Computed values

Calculations on an O atom (bonded to 2 In and 1 Ga; 2.86 Å from the defect) at an O vacancy (charge 0; the missing O was bonded to 2 Ga and 1 Zn; nearest metals Zn at 1.5 Å, Ga at 1.5 Å, Ga at 2.6 Å, In at 3.3 Å and In at 3.8 Å) in amorphous InGaZnO4 of low density (5.24 g/cm³) with HSE06 on r2SCAN geometries (remark: such values missed their lab check; a learned potential made the glass; includes a lasting rearrangement of the glass; the sign means little, as η is near 1) yield a ¹⁷O quadrupolar coupling constant C_Q of 3.13 MHz.